Calculated properties

compound; case; theory; remark; result
amorphous Ga-Zn oxide (Ga:Zn = 1:5); "11 O atoms (those within 4 Å of the defect) at an O vacancy (charge +2; the missing O was bonded to 1 Ga and 3 Zn; nearest metals Ga at 2.0 Å, Zn at 2.1 Å, Zn at 2.6 Å, Zn at 2.7 Å and Ga at 3.2 Å)"; r2SCAN; "not checked against measurements; a learned potential made the glass; without the cell's charged background, about 0.2 eV higher per unit of positive charge"; mean initial-state ΔEB(O 1s) relative to the same atoms with no defect 0.26 eV
gaseous TaCl2Br2; name: dibromodichlorotantalum; binary-encounter-Bethe (BEB) theory on G0W0 levels//ωB97X-D3(BJ); not checked against measurements; "total cross section for ionization by electron impact at 50 eV 19.4 Å²; total cross section for ionization by electron impact at 70 eV 19.8 Å²; total cross section for ionization by electron impact at 100 eV 18.7 Å²; total cross section for ionization by electron impact at 200 eV 14.2 Å²; total cross section for ionization by electron impact at 500 eV 8.08 Å²; total cross section for ionization by electron impact at 1000 eV 4.83 Å²"